{"compound": "OH-terminated α-cristobalite SiO2(101) with 4.9 single Si-OH groups per nm²", "system": "band of the O-H stretch of hydrogen-bonded OH bonded to Si (one mode per cell) at the reacting site before the step O-HfCl3* + HCOOH → O-HfCl2(O2CH)* + HCl (earlier: HfCl4 binds at O-H and loses Cl as HCl), 1.6 nm² per periodic cell", "method": "DFT (PBEsol)", "remark": "not checked against measurements", "integrated IR absorption intensity per cell, polarised along the surface normal [km/mol]": 130}